[r²SCAN] As2CsCuRu in #119: total magnetic moment per atom = 0.00 μB per atom
[r²SCAN+rVV10] BaFSb in #129: total magnetic moment per atom = 0.00 μB per atom
[r²SCAN] NbOCl3·H2O in #1: total magnetic moment per atom = 0.00 μB per atom
[r²SCAN] Al3Ni5 in #65: total magnetic moment per atom = 0.00 μB per atom
[r²SCAN+D4] Cl2SZn2 in #119: total magnetic moment per atom = 0.00 μB per atom
[r²SCAN+rVV10] Cs2F4Sn in #63: total magnetic moment per atom = 0.00 μB per atom
[r²SCAN] CoAlO3 in R3c: total magnetic moment per atom = 0.00 μB per atom
[r²SCAN] CaHO13P3Pb4 in #173: total magnetic moment per atom = 0.00 μB per atom
[r²SCAN+rVV10] BaNiSi in #62: total magnetic moment per atom = 0.00 μB per atom
[DFT-LDA] NaAuBi in P-6m2: total magnetic moment per atom = 0.00 μB per atom
[GGA-PBEsol] BiISr in #129: total magnetic moment per atom = 0.00 μB per atom
[r²SCAN] AuBePd in #99: total magnetic moment per atom = 0.00 μB per atom
[rev-vdW-DF2] IrNSr in #123: total magnetic moment per atom = 0.00 μB per atom
[r²SCAN] La3P8Th5 in #166: total magnetic moment per atom = 0.00 μB per atom
[r²SCAN+rVV10] InAlSi2Te6 in R3: total magnetic moment per atom = 0.00 μB per atom
[GGA-PBEsol] CaIr2PSi in #107: total magnetic moment per atom = 0.00 μB per atom